First-principles data

Formula	Space group	Theory	Magnetization M [μ_B/atom]
iron thallium nitride (Fe7TlN2)	P4/mmm, No. 123	WC	1.29